formula; space group; method; result
Ba2GeP2; P21/c; r2SCAN+rVV10; "principal component of the electric field gradient at the germanium site 10.2 ×10²¹ V/m²; EFG asymmetry (Ge) 0.36; magnitude of e²qQ/h at the Ge site 48.5 MHz; highest nuclear quadrupole resonance frequency of germanium 7.99 MHz"
MnRbCsCl4; P21/m; r2SCAN+U+rVV10; "average QTAIM charge of Cs 0.88 e; average QTAIM charge of Rb 0.86 e; average QTAIM charge of Mn 1.37 e; average QTAIM charge of Cl -0.78 e"
Ga4NiMgO8; R3m; r2SCAN+U; "2p-projected electron count per O site in the occupied bands 5.0; occupied O 2p band center relative to the valence band maximum -3.15 eV"
Cu4Y3Ge4; Immm; r2SCAN; "400–700 nm absorption cross section per volume of a sphere in water in the small-particle limit 11 μm²/μm³; 700–1350 nm absorption cross section per volume of a sphere in water in the small-particle limit 5.1 μm²/μm³"
Gd2CaO4; Fd-3m; r2SCAN; "elastic constant C11 159 GPa; elastic constant C12 91.6 GPa; elastic constant C44 56.6 GPa"
C19H15N3O; P-1; r2SCAN+rVV10; E(VB) − E(VB−1) 0.02 eV
Ga2AgLa2; C2/m; r2SCAN; "average QTAIM charge of La 1.36 e; average QTAIM charge of Ag -0.84 e; average QTAIM charge of Ga -0.94 e"
Na6MgBr6Cl2; Fm-3m; r2SCAN+rVV10; "4p-projected electron count per Br site in the occupied bands 5.7; occupied Br 4p band center relative to the valence band maximum -0.92 eV; 3p-projected electron count per Cl site in the occupied bands 5.8; occupied Cl 3p band center relative to the valence band maximum -1.03 eV"